Within hybrid DFT (HSE06), sodium at an interstitial site (Na_i) in GaAl3P4 (P-43m) (ordered alloy, chemical potentials referenced to the elemental phases) (remark: a lower state may be missing; not checked against measurements) is found to have a formation energy for EF in the middle of the band gap of 1.18 eV, an energetically most favorable charge state, Fermi level halfway between VBM and CBM of 1 e and a defect formation energy ΔHD,q (q = +1, EF = EV) of 0.02 eV. Within BEEF-vdW on rev-vdW-DF2 geometries, an ordered monolayer of the carboxylic acid C7H5F9O2 (R-COOH → RCOO* + H*, R = 1H,1H,2H,2H-perfluorohexyl, H* on a surface anion) on bare monoclinic HfO2(001) (remark: not checked against measurements; the surface may rebuild to a lower form; a small difference, which magnifies errors; at one density or more, includes a rearrangement of the surface) is found to have a reaction energy ΔEr per molecule inserted into the monolayer (from 1.90 to 2.53 molecules/nm², negative if downhill) of -2.0 eV and a reaction energy ΔEr per molecule inserted into the monolayer (from 2.53 to 3.79 molecules/nm², negative if downhill) of -1.5 eV. Within DFT (r2SCAN), P on Si's site next to interstitial H in ZrSiO4 (I41/amd) (in its lowest form at each charge) (remark: not checked against measurements) is found to have a trace of the relaxation volume tensor for q = -2, EF at the VBM of 8.3 Å³, a ΔV_rel (q = -2, EF = EC) of -0.5 Å³, a formation energy shift per percent of tensile biaxial (001) strain, q = -2, at EF = EV of -21 meV/%, a strain sensitivity of the defect formation energy under [100] uniaxial tensile stress, signed minimum over orientations (q = -2, Fermi level at VBM) of -22 meV/% and an upper limit over orientations of the formation energy vs. tensile strain slope, uniaxial stress along [100], charge -2, Fermi energy at the valence band edge of 2 meV/%. The band of the umbrella of SiH3 bonded to Si (one mode per cell) at the reacting site after the step Si2H6(g) → Si2H5* + H* (at two bonded surface atoms (bare Si and bare Si)) on H-terminated Si(110) (apart from the reaction site) (computational cell 1.3 nm² in area) was studied in r2SCAN+rVV10 (remark: not checked against measurements; the product may have lower forms), where its infrared intensity I⊥ (per cell, field perpendicular to the surface plane) equals 32 km/mol. the reaction Ru(C6H6)(tmm)* → Ru(C6H6)* + tmm* on Ru(0001) precovered with 10.1 H per nm² (1.59 nm² cell, tmm: trimethylenemethane) was studied in r2SCAN+rVV10//rev-vdW-DF2 (remark: the same calculation in rev-vdW-DF2 missed its lab check on clean surfaces' barriers; the barrier may be too high, as the path starts above the reactants' lowest state; the search may have missed a lower arrangement of the layer; the path may rise further; only an estimate, as no saddle converged), where its forward activation barrier from the adsorbed reactant equals 0.91 eV. Within hybrid DFT (HSE06), a boron–gallium defect pair (B_Si–Ga_Si) in 4H-silicon carbide (ground-state structure at each charge state q) (remark: the pair may not be bound; not checked against measurements) is found to have a min eig(Pij), elastic dipole tensor, q = -2, EF − E_VBM = 0 (positive for expansion) of -5.4 eV, an elastic dipole tensor, middle principal component, q = -2, EF at VBM, positive if the defect expands the lattice of -4.3 eV and a highest elastic dipole principal value for the defect with charge -2, Fermi level at the top of the valence band (expansion positive) of 3.3 eV. A C atom (in a molecule with no bond to the surface; bonded to 3 H and C; C-C 1.53 Å) of intact adsorbed 2,2,6,6-tetramethyl-3,5-heptanedione (enol) on α-cristobalite SiO2(101) surface with 2.4 OSi(CH3)3 and 2.4 OH groups per nm² (adsorbate coverage of 0.61 per nm²) was studied in r2SCAN ΔSCF on r2SCAN+rVV10 geometries (remark: its lab check passed, but had no case like this; one of several forms of this termination), where its C 1s core-level binding energy (CLBE, from the surface's pre-adsorption vacuum level, aligned to one measured peak) equals 289.48 eV. Within rev-vdW-DF2, an ordered monolayer of the carboxylic acid C13H10O2 (R-COOH → RCOO* + ½ H2, R = biphenyl-4-yl) on clean rhodium (111) surface (molecules packed at 4.02 per nm², 2 to a cell) (remark: this kind of calculation missed its lab check) is found to have an adlayer thickness from the outermost atom of the uncoated surface to that of the adsorbates, disregarding hydrogen of 11.1 Å. Substitutional iron on the boron site (Fe_B) in boron nitride (F-43m) (charge +1, atom: B with 4 N at 1.54 to 1.57 Å, 2.6 Å from the defect) was studied in HSE06 ΔSCF on r2SCAN geometries (remark: such values missed their lab check, which had only other elements), where its B 1s core-electron binding energy shift (ΔCEBE) relative to the pristine lattice equals 0.70 eV. The reaction RuCp2 → Ru(C5H5)* + C5H5* (dissociative adsorption) on bare Ir(111) (1.02 nm² cell) was studied in rev-vdW-DF2//r2SCAN+rVV10 (remark: not checked against measurements), where its E_ads before reaction (negative = bound) equals -0.70 eV. Within r2SCAN ΔSCF on r2SCAN+rVV10 geometries, a surface Zn atom (bonded to 4 O; 1.2 Å below the adsorbate-free surface's top heavy atom) beside intact adsorbed trisilylamine on hydroxylated wurtzite ZnO(0001), with 5.6 bridging OH per nm² (coverage 0.92 per nm²) (remark: its lab check passed, but had no case like this; the slab has an unscreened polarization field; the slab's own field lowers the top's lines by roughly 0.2 eV against the substrate's; its calibration, in a metal, may not carry over; at best metastable, as a reacted form is lower; a bond of the surface opens) is found to have a Zn 2p3/2 core-level binding energy (CLBE, from the surface's pre-adsorption vacuum level, aligned to one measured peak) of 1024.62 eV. polar orthorhombic (Pca21) ZrO2 with Ga on 6.25% of the cation sites and compensating vacancies on 1.56% of the O sites ((111) film at 0% biaxial strain, one quasi-random Zr30Ga2O63 cell, uniform polarization reversal with the polar and spacer layers swapping roles) was studied in DFT (r2SCAN) (remark: not checked against measurements), where its polarisation switching barrier equals 25.6 meV per formula unit, its end-point energy difference of the switching path (final minus initial) at fixed dopant arrangement equals 19.4 meV per formula unit and its half of the polarisation reversal 2P_s along the c-axis equals 39.3 μC/cm². Within LDA on r2SCAN+rVV10 geometries, a free-standing (210) film of 4 cation layers cut from brookite (Pbca) TiO2 (indexed on a 9.2 × 5.4 × 5.1 Å cell, with 7 H2O taken up on each face per 73 Å² cell) (remark: not checked against measurements; these methods wrongly put other TiO2 phases below rutile) is found to have a total energy referenced to the bulk P42/mnm rutile phase and isolated H2O molecules (T = 0 K) of -325.0 meV per cation and a bulk energy of the corresponding polymorph with respect to rutile (P42/mnm) of -31.7 meV per cation. Within rev-vdW-DF2, the reaction Al(CH3)3* → Al(CH3)2* + CH3* on Al-terminated RuAl(100) precovered with 2.5 (EtCp) per nm² (slab area 1.61 × 10⁻¹⁴ cm² per cell) (remark: this method missed its lab check on clean surfaces' barriers; the barrier may be far too high, as the path may not begin at the reactant's lowest pose; the saddle has no imaginary mode on a rigid slab; the layer rearranges into a higher form than its reference, and a lower one may exist; the search may have missed a lower arrangement of the layer; any barrier to entering the layer is left out) is found to have an apparent activation barrier, referenced to the gas-phase reactant of 0.13 eV. a bcc Mo bicrystal with In at its Σ3 (110) twist boundary (one solute per 0.84 nm² of GB, occupying the most loosely packed Mo site) was studied in DFT (r2SCAN) (remark: this method missed its lab check), where its segregation energy from substitutional solution in bulk molybdenum (negative when the solute is bound) equals -0.05 eV. Mo–O bond cleavage in MoO2(OH)-OMoO2OH (a cluster model of MoO3) by HF2⁻ in aqueous solution (microsolvated with 1 extra explicit H₂O, c(etchant) = 1 mol L⁻¹, new group adds to the metal first) was studied in ωB97M-V/SMD//B3LYP-D4 (remark: this method missed its lab check; includes the metal's uptake of water; the metal may hold too few waters; with so few waters the separated reactants lie too high, so the etchant seems too reactive; forms with a further bridge, which can be much lower, were left out), where its E_elec(PC) rel. to isolated reactants equals -118.7 kJ mol⁻¹. Within DFT (r2SCAN), an O atom (bonded to 2 In and 2 Zn; 2.66 Å from the defect) at an O vacancy (charge +2; the missing O was bonded to 1 In and 3 Zn; nearest metals Zn at 1.9 Å, Zn at 2.1 Å, In at 2.5 Å, Zn at 2.6 Å and Zn at 3.1 Å) in amorphous In-Ga-Zn oxide (In:Ga:Zn = 2:1:3) (remark: not checked against measurements; a learned potential made the glass; without the cell's charged background, about 0.2 eV higher per unit of positive charge; with the core hole its sign may differ) is found to have an initial-state oxygen 1s core-electron binding energy minus its mean value in the film without defects of -0.33 eV and an O 1s binding energy shift without final-state effects, relative to the same atom in the absence of the defect of -0.10 eV. one copper atom adsorbed on a 1T-phase PtS2 monolayer was studied in r2SCAN+rVV10 (remark: this method missed its lab check on barriers; may depend on the cell and k-mesh), where its adatom migration barrier for hopping in the most favorable direction equals 0.260 eV. Ca on Al's site next to F on O's site in α-Al2O3 (R-3c) (charge +1, spin 1/2, about C1 symmetry, nucleus: Al with 6 O at 1.80 to 2.17 Å, 2.17 Å from the atom with the most spin) was studied in hybrid DFT (HSE06) (remark: the isotropic part lacks core polarization), where its ²⁷Al principal hyperfine constant Aii (smallest in magnitude) equals -22.4 MHz, its ²⁷Al principal hyperfine constant Aii (middle in magnitude) equals -23.5 MHz and its aluminum-27 A-tensor principal value with the largest magnitude equals -24.2 MHz. Within ωB97M-V//ωB97X-D3(BJ), the gas-phase dissociative ionization e⁻ + CrCpF → CrF⁺ + Cp + 2 e⁻ (remark: not checked against measurements) is found to have a thermodynamic threshold energy at 0 K of 11.19 eV. Within ωB97M-V/SMD//B3LYP-D4, water attack on cluster-modeled CdSe (Cd(OH)(H2O)2-SeH) with Cd-Se bond rupture in aqueous solution (hydrolysis in pure H₂O, 3 explicit waters in addition to the reactants) (remark: this method missed its lab check; the metal has fewer neighbors than in many solids, so may react far more easily than its film; the metal may hold too few waters; ωB97M-V's barriers on metals are below measured ones) is found to have a gas-phase electronic term ΔE‡_gas of the Gibbs energy of activation at 25 °C of 113.9 kJ mol⁻¹, an implicit-solvent correction to the activation free energy at 25 °C of -49.0 kJ mol⁻¹, a zero-point energy contribution to the Gibbs free energy of activation at 25 °C of -7.8 kJ mol⁻¹, a thermal enthalpy component of the free energy barrier at 25 °C of 1.5 kJ mol⁻¹ and a −TΔS‡ at 25 °C of -3.4 kJ mol⁻¹. A Ga atom (bonded to 4 O; to 5 O without the defect; 2.81 Å from the defect) at an O vacancy (charge +2; the missing O was bonded to 3 Ga; nearest metals Ga at 2.2 Å, Ga at 2.5 Å, Ga at 2.6 Å, Ga at 2.8 Å and Ga at 3.1 Å) in amorphous ternary oxide containing indium and gallium in a mole ratio of 2 to 1 was studied in DFT (r2SCAN) (remark: not checked against measurements; a learned potential made the glass; the structure isn't a minimum in HSE06; without the cell's charged background, about 0.2 eV higher per unit of positive charge; with the core hole its sign may differ), where its initial-state gallium 1s core-electron binding energy minus its mean value in the film without defects equals 0.58 eV and its Ga 1s binding energy shift without final-state effects, relative to the same atom in the absence of the defect equals 0.22 eV. Within hybrid DFT (HSE06), an As dangling bond (backed by one As, one Ga and one In) near the interface of Al2O3 on As-terminated In0.5Ga0.5As(001) (1.3 Å into the In0.5Ga0.5As from interface 1, the upper As-terminated (001) face of In0.5Ga0.5As against Al2O3, total charge 0, reaction: among the atoms of As-H + HCl, a step that breaks As-H and As-H and forms H-H) (remark: one path at one site in one model; a more direct path may be much lower; not checked against measurements) is found to have an E(TS) w.r.t. isolated passivated site (q = 0) + gas-phase HCl of 1.20 eV. An O atom (bonded to 2 In and 2 Zn; 3.52 Å from the defect) at an O vacancy (charge +2; the missing O was bonded to 4 Zn; nearest metals Zn at 2.0 Å, Zn at 2.4 Å, Zn at 2.8 Å, Zn at 2.8 Å and Zn at 3.1 Å) in amorphous ternary oxide containing indium and zinc in a mole ratio of 1 to 2 was studied in HSE06 on r2SCAN geometries (remark: such values missed their lab check; a learned potential made the glass; includes a lasting rearrangement of the glass), where its nuclear quadrupole coupling constant C_Q of ¹⁷O equals 2.12 MHz.